{"compound": "C-type Y2O3", "system": "Bi dopant on an Y site, charge +2, on the Y site with 6 O at 2.28 Å, atom: Bi with 6 O at 2.14 Å, part of the defect", "method": "r²SCAN", "Bader charge of Bi (ground state) [e]": 2.50}
{"compound": "amorphous W50Si20N30 with one added Bi atom", "system": "relaxed from the largest voids, site-averaged", "method": "r²SCAN", "remark": "a learned potential made the glass", "Bader charge of Bi (at the easiest hop's saddle) [e]": 0.29, "Bader volume of Bi (at the easiest hop's saddle) [Å³]": 21.5, "magnetic moment of Bi (at the easiest hop's saddle) [μB]": 0, "distance from Bi to its nearest atom (at the easiest hop's saddle) [Å]": 2.47}
{"compound": "TaSi2", "space_group": "P6_222", "system": "Bi dopant on a Ta site", "method": "r²SCAN", "Bader charge of Bi [e]": 0.37, "magnetic moment of Bi [μB]": 0, "relaxation volume [Å³]": 16.6, "shortest Bi-Si distance [Å]": 2.74, "shortest Bi-Ta distance [Å]": 3.24}